Calculated properties

- silicon (Si) (Fd-3m), (111) cleavage through a layer of substitutional Be on Si sites, Γ_Be = 1.95 nm⁻² (1 per 4 primitive 2D cells), cell charge q = 0, cleaved between atomic planes spaced by 2.36 Å: DFT (r2SCAN) traction (at a rigid opening of 2.2 Å) 2.40 GPa
- copper (Cu) (Fm-3m), (111) cleavage through a layer of substitutional V on Cu sites, Γ_V = 4.52 nm⁻² (1 per 4 primitive 2D cells), cell charge q = 0, cleaved between atomic planes spaced by 2.06 Å: DFT (r2SCAN) traction (at a rigid opening of 2.2 Å) 4.18 GPa